{"formula": "trigonal Ga2AlAs2Sb", "sg": "P3m1", "xc": "GGA-PBEsol", "lowest optical phonon at the zone centre (negative if imaginary) [cm⁻¹]": 46.01}
{"formula": "1T-HfS2", "sg": "P-3m1", "case": "-2% uniaxial strain along [1-100]", "xc": "r2SCAN+D3(BJ)-ATM", "lowest optical phonon at the zone centre (negative if imaginary) [cm⁻¹]": 155.4, "mean electronic relative permittivity": 7.561, "long-wavelength refractive index (mean over directions)": 2.750, "expt.": "unstrained HfS2 (CdI2 type, P-3m1): electronic permittivity 5.3 (in the basal plane, 298 K, infrared reflectance); unstrained HfS2 (P-3m1): refractive index 2.49"}
{"formula": "trigonal ordered InAs0.5Sb0.5", "sg": "P3m1", "case": "+3% biaxial strain in the (0001) plane, other dimensions held", "xc": "GGA-PBE", "lowest optical phonon at the zone centre (negative if imaginary) [cm⁻¹]": 33.76}
{"formula": "InTe", "case": "atomically thin sheet, on the lattice of InSe", "xc": "GGA-PBEsol", "lowest optical phonon at the zone centre (negative if imaginary) [cm⁻¹]": 30.66}
{"formula": "Na2TeCl3Br3", "sg": "R3m", "xc": "GGA-PBE", "lowest optical phonon at the zone centre (negative if imaginary) [cm⁻¹]": -74.80}
{"formula": "bixbyite La2O3", "case": "+2.4% biaxial strain in the (111) plane, other dimensions held", "xc": "GGA-PBEsol", "lowest optical phonon at the zone centre (negative if imaginary) [cm⁻¹]": 78.84, "mean electronic relative permittivity": 4.286, "long-wavelength refractive index (mean over directions)": 2.070, "birefringence (extraordinary less ordinary index)": 0.010, "expt.": "unstrained La2O3 (P-3m1): electronic permittivity 4 (refractive index squared), refractive index 2.03 (at 589 nm)"}
{"formula": "rhombohedral InAlO3", "sg": "R32", "xc": "GGA-PBEsol", "lowest optical phonon at the zone centre (negative if imaginary) [cm⁻¹]": 149.1}
{"formula": "cubic ordered Si0.125Ge0.875", "sg": "P-43m", "case": "+1% biaxial strain in the (110) plane", "xc": "r²SCAN", "lowest optical phonon at the zone centre (negative if imaginary) [cm⁻¹]": 84.79}
{"formula": "rhombohedral ordered Ba0.5Sr0.5O", "sg": "R-3m", "xc": "rigid-ion Morse (force field)", "lowest optical phonon at the zone centre (negative if imaginary) [cm⁻¹]": 105.2}
{"formula": "rhombohedral ZnAl", "sg": "R-3m", "case": "+3% biaxial strain in the (0001) plane, other dimensions held", "xc": "GGA-PBE", "lowest optical phonon at the zone centre (negative if imaginary) [cm⁻¹]": 109.4}
{"formula": "trigonal InAuSb2", "sg": "P3m1", "xc": "revPBE", "lowest optical phonon at the zone centre (negative if imaginary) [cm⁻¹]": 24.68}
{"formula": "MgYAuCd", "sg": "F-43m", "xc": "PET-OMat-S (machine-learned potential)", "lowest optical phonon at the zone centre (negative if imaginary) [cm⁻¹]": 65.42}
{"formula": "monoclinic BaSeS", "sg": "Cc", "xc": "r²SCAN", "lowest optical phonon at the zone centre (negative if imaginary) [cm⁻¹]": 54.96}
{"formula": "trigonal Te", "sg": "P3121", "case": "+1.5% biaxial strain in the (0001) plane", "xc": "PBE+D3(BJ)", "lowest optical phonon at the zone centre (negative if imaginary) [cm⁻¹]": 83.40}
{"formula": "monoclinic Bi4PO4I", "sg": "C2/m", "xc": "PBE+D3", "lowest optical phonon at the zone centre (negative if imaginary) [cm⁻¹]": -46.44}
{"formula": "TiSnSe4", "sg": "P3m1", "case": "+2.25% uniaxial strain along [0001]", "xc": "PBE+D3(BJ)", "lowest optical phonon at the zone centre (negative if imaginary) [cm⁻¹]": 19.61}
{"formula": "monoclinic AgCuAl2", "sg": "P2/m", "case": "+2.4% biaxial strain in the (001) plane, other dimensions held", "xc": "GGA-PBE", "lowest optical phonon at the zone centre (negative if imaginary) [cm⁻¹]": 88.90}
{"formula": "monoclinic ordered InP0.625As0.375", "sg": "Pm", "xc": "GFN1-xTB (tight binding)", "lowest optical phonon at the zone centre (negative if imaginary) [cm⁻¹]": 23.88}
{"formula": "rhombohedral InFeO3", "sg": "R-3", "xc": "SevenNet-0 (machine-learned potential)", "lowest optical phonon at the zone centre (negative if imaginary) [cm⁻¹]": 124.8}
{"formula": "tetragonal PbSiC2", "sg": "P-4m2", "case": "on the lattice of SnSiC2", "xc": "GGA-PBE", "lowest optical phonon at the zone centre (negative if imaginary) [cm⁻¹]": 190.9, "mean electronic relative permittivity": 10.50}
{"formula": "tetragonal TiMoRu2", "sg": "P4/mmm", "case": "on the lattice of TiNbRu2", "xc": "PET-MAD-S 1.6 (machine-learned potential)", "lowest optical phonon at the zone centre (negative if imaginary) [cm⁻¹]": 116.9}
{"formula": "cubic Co2NiAl", "sg": "Fm-3m", "case": "at 6 GPa", "xc": "GGA-PBEsol", "lowest optical phonon at the zone centre (negative if imaginary) [cm⁻¹]": 224.5}
{"formula": "tetragonal Rb5PI2", "sg": "P4/mmm", "xc": "GGA-PBEsol", "lowest optical phonon at the zone centre (negative if imaginary) [cm⁻¹]": -30.85}
{"formula": "Ga2AlP2As", "sg": "P3m1", "xc": "GGA-PBE", "lowest optical phonon at the zone centre (negative if imaginary) [cm⁻¹]": 63.37}
{"formula": "half-Heusler TaFeSb", "sg": "F-43m", "xc": "LDA", "lowest optical phonon at the zone centre (negative if imaginary) [cm⁻¹]": 189.5}
{"formula": "rhombohedral ordered ZnSe0.5Te0.5", "sg": "R3m", "case": "+2% uniaxial strain along [0001], other dimensions held", "xc": "Stillinger-Weber (force field)", "lowest optical phonon at the zone centre (negative if imaginary) [cm⁻¹]": 75.76}
{"formula": "Na2MgSe2", "sg": "Ibam", "xc": "PET-OMat-S+D3(BJ) (machine-learned potential)", "lowest optical phonon at the zone centre (negative if imaginary) [cm⁻¹]": 42.33}
{"formula": "Mg4S3Te", "sg": "P3m1", "xc": "GGA-PBEsol", "lowest optical phonon at the zone centre (negative if imaginary) [cm⁻¹]": 37.11}
{"formula": "trigonal Pb3C2Ge", "sg": "P3m1", "xc": "PET-MAD-S 1.6 (machine-learned potential)", "lowest optical phonon at the zone centre (negative if imaginary) [cm⁻¹]": 33.36}
{"formula": "monoclinic ordered Si0.5Ge0.5", "sg": "P21/m", "case": "+2% biaxial strain in the (001) plane, other dimensions held", "xc": "MACE-MPA-0 (machine-learned potential)", "lowest optical phonon at the zone centre (negative if imaginary) [cm⁻¹]": 91.61}
{"formula": "monoclinic Fe3Co5", "sg": "Pm", "xc": "MACE-MPA-0 (machine-learned potential)", "remark": "doubtful", "lowest optical phonon at the zone centre (negative if imaginary) [cm⁻¹]": 49.79}
{"formula": "cubic ordered In0.75Al0.25P", "sg": "P-43m", "xc": "r²SCAN", "lowest optical phonon at the zone centre (negative if imaginary) [cm⁻¹]": 70.09}